r²SCAN+rVV10 run on H-passivated Si(100)-2×1 with each dimer atom bonded to one H, bis(acetylacetonato)dioxomolybdenum adsorbed, in-plane cell area 2.36 nm² finished: μ_cell(after adsorption) − μ_cell(before adsorption), positive for the positive end outward = 1.04 e Å, vibrational zero-point term in the adsorption energy = 0.00 eV, harmonic entropy change of adsorption, ΔS_ads(250 °C, 1 bar) = -190 J/(mol K)
r²SCAN+rVV10 run on pristine W(110), reaction HfCl4 → HfCl3* + Cl* at a full inhibitor layer of (3-aminopropyl)triethoxysilane (bound by APTES → SiC7H18NO2* + C2H5O*; 1.3 per nm²), less one molecule per cell,, in-plane cell area 1.48 nm² (remark: not checked against measurements) finished: E_TS − E(separated reactants) = -3.12 eV, activation barrier from the adsorbed state = 0.17 eV, transition-state energy difference between the inhibited and uninhibited surfaces (inhibited − uninhibited, each at its best site) = -0.10 eV, ΔE, separated reactants → adsorbed products = -3.21 eV
transition-state theory on optB88-vdW//r²SCAN+rVV10 run on amorphous HfO₂ with 6.7 × 10¹⁴ F atoms/cm², reaction MoO2Cl2 → MoO2Cl* + Cl*, 1.19 nm² supercell, gas pressure 10 Pa (remark: r2SCAN+rVV10 missed its lab check on sticking probabilities; includes a rearrangement of the surface; one patch of a glass that a learned potential made; the product can fall back, so it assumes a further step that takes 1 s; the slab has a lower form; with estimated vibrations) finished: common logarithm of the net per-site reaction rate in s⁻¹ at 150 °C, competition from other reactions ignored = -2.3, common logarithm of the net per-site reaction rate in s⁻¹ at 250 °C, competition from other reactions ignored = -1.7, common logarithm of the net per-site reaction rate in s⁻¹ at 350 °C, competition from other reactions ignored = -2.9, common logarithm of the net per-site reaction rate in s⁻¹ at 450 °C, competition from other reactions ignored = -4.3
transition-state theory on r²SCAN+rVV10 run on bare Pt(111), reaction [C5H4N]* + Ru(tmm)(CO)3 → [C5H4N]Ru(tmm)(CO)2* + CO (Ru(tmm)(CO)3 = tricarbonyl(trimethylenemethane)ruthenium) at a full inhibitor layer of pyridine (bound by pyridine → C5H4N* + ½ H2; 4.2 per nm²), 1.67 nm² cell, gas at 10 Pa (remark: not checked against measurements; a structure isn't fully relaxed; from a constrained structure, not a true saddle; other bonds change too; the final products' energy is unknown; the top may be a constrained point on the way into the layer; with estimated vibrations) finished: common logarithm of the net per-site reaction rate in s⁻¹ at 150 °C, competition from other reactions ignored = -28.7, common logarithm of the net per-site reaction rate in s⁻¹ at 250 °C, competition from other reactions ignored = -23.6, common logarithm of the net per-site reaction rate in s⁻¹ at 350 °C, competition from other reactions ignored = -20.1
transition-state theory on optB88-vdW//r²SCAN+rVV10 run on methylated amorphous SiO2 (a model of SiOCH), with 2.8 Si-CH3 and 1.4 OH per nm², bis(1-dimethylamino-2-propoxo)nickel adsorbed, 1.45 nm² cell (remark: not checked against measurements; one patch of a glass that a learned potential made; the slab may have a lower form) finished: Arrhenius E_des for intact molecular desorption at 250 °C = 1.48 eV, log10(k_des/s⁻¹) for molecular desorption at 150 °C = 1.2, log10(k_des/s⁻¹) for molecular desorption at 250 °C = 4.6, log10(k_des/s⁻¹) for molecular desorption at 350 °C = 6.8, log10(k_des/s⁻¹) for molecular desorption at 450 °C = 8.5
transition-state theory on rev-vdW-DF2//r²SCAN+rVV10 run on bare TiN(100), reaction [C2H6N]* + RuCpEt(CO)2 → [C2H6N]Ru(C5H5)Et(CO)* + CO (RuCpEt(CO)2 = dicarbonyl(cyclopentadienyl)(ethyl)ruthenium) at a full inhibitor layer of bis(dimethylamino)dimethylsilane (bound by SiMe2(NMe2)2 → SiC4H12N* + C2H6N*; 1.1 per nm²), less one molecule per cell,, 1.78 nm² cell, gas at 10 Pa (remark: not checked against measurements; an unconfirmed saddle; with estimated vibrations) finished: log10 k_fwd (k_fwd in s⁻¹, adsorbed reactant) at 250 °C = -9.8
rev-vdW-DF2//r²SCAN+rVV10 run on wurtzite CoO(0001) with 5.7 bridging OH per nm² (a model of cobalt's native oxide), reaction Mo(cht)(CO)3 → Mo(cht)(CO)2* + CO (Mo(cht)(CO)3 = tricarbonyl(cycloheptatriene)molybdenum), 1.40 nm² cell (remark: r2SCAN+rVV10 missed its lab check on barriers; an approximate top, which may be no true saddle; the saddle may be that of another motion; this method nearly closes the oxide's gap) finished: E_TS − E(separated reactants) = -0.45 eV
HSE06-D3(BJ)//r²SCAN+rVV10 run on hydroxylated m-ZrO₂(1̄11) with 4.5 bridging OH/nm², reaction Ru(acac)3 → Ru(acac)2* + acac* (Ru(acac)3 = tris(acetylacetonato)ruthenium), in-plane cell area 1.33 nm² (remark: not checked against measurements) finished: ΔE, separated reactants → adsorbed products = -2.24 eV